DFT results

## tetragonal magnesium cadmium telluride MgCdTe$_{2}$ (space group P$\bar{4}$m2), cadmium self-interstitial
r2SCAN+rVV10 with HSE06 band edges results
remark: further charges may be stable
unpaired electron number in the q = +2 state: 0.00
unpaired electron number in the q = +1 state: 1
unpaired electron number in the q = 0 state: 0.00